Simulation summary

## wurtzite CdSe [P63mc], +4.5% shear strain between [11-20] and [0001]
GAM results
E_strained − E_unstrained: 2.482 meV/atom
τ_shear: 0.550 GPa

## FeNi9Cu2 [P4/mmm, No. 123], -2.4% [001] uniaxial strain
PET-OMat-S (machine-learned potential) results
E_strained − E_unstrained: 2.555 meV/atom
σ (uniaxial, tension positive): -2.986 GPa

## FeCo3Zn4 [P4/mmm, No. 123], (001) in-plane biaxial strain of +1.5%
SevenNet-0 (machine-learned potential) results
E_strained − E_unstrained: 2.567 meV/atom
average in-plane stress (tensile positive): 2.048 GPa

## 36H-SiC [P3m1], -1.5% biaxial strain in the (0001) plane
r²SCAN+D3(BJ) results
E_strained − E_unstrained: 9.436 meV/atom
average in-plane stress (tensile positive): -10.14 GPa

## CsIn3 [I-4m2, No. 119], -1.5% [001] uniaxial strain
DFT (PBEsol) results
E_strained − E_unstrained: 1.618 meV/atom
σ (uniaxial, tension positive): -0.840 GPa

## AgCuAu3Sn3 [P3m1, No. 156], (10-10) in-plane biaxial strain of +1.5%
DFT (r2SCAN) results
remark: doubtful
E_strained − E_unstrained: 1.951 meV/atom

## RaPtCl6 [R-3m, No. 166], (0001) in-plane biaxial strain of -0.75%
PET-MAD-S 1.6 (machine-learned potential) results
E_strained − E_unstrained: 0.300 meV/atom
average in-plane stress (tensile positive): -0.237 GPa

## ordered Cd0.5Hg0.5S [R3m, No. 160], (10-10) in-plane biaxial strain of +0.75%
Stillinger-Weber (force field) results
E_strained − E_unstrained: 1.054 meV/atom
average in-plane stress (tensile positive): 0.865 GPa